vdW-DF gives Mo3ReS8 (No. 44) (under biaxial strain of -1.5% in the (010) plane, other dimensions fixed) a density of states N(E) averaged over approximately E_F ± 0.4 eV of 0.256 states/eV per atom, an energy difference ΔE with respect to the unstrained lattice of 4.811 meV per atom and a ⟨σ_∥⟩ (tension positive) of -2.753 GPa.
GGA-PBEsol gives CuAl5 (No. 59) (P = 4.5 GPa) a density of states N(E) averaged over approximately E_F ± 0.4 eV of 0.384 states/eV per atom.
GGA-PBEsol gives NiAg9Al2 (No. 164) (P = 2.5 GPa) a density of states N(E) averaged over approximately E_F ± 0.4 eV of 0.399 states/eV per atom.
GGA-PBEsol gives Fe3O4 (F-43m) (remark: doubtful) a density of states N(E) averaged over approximately E_F ± 0.4 eV of 0.774 states/eV per atom and a spin polarization near E_F of -31.59 %.